Calculated properties

Task: estimate the r2SCAN+rVV10 result for barium squarate (BaC$_{4}$O$_{4}$) in I4/mcm (remark: without LO-TO splitting).
Answer: highest phonon wavenumber at q = 0 (without LO–TO splitting) 1823 cm⁻¹